First-principles data

Compound & Symmetry & Theory & Density of states within about 0.2 eV of the Fermi level [states/eV per atom] & Spin polarisation near the Fermi level [%] & Largest spin moment on one atom [μB] \\
\hline
CrPtS4 & P2/m & rev-vdW-DF2 & 0.435 & 41.82 & 2.493 \\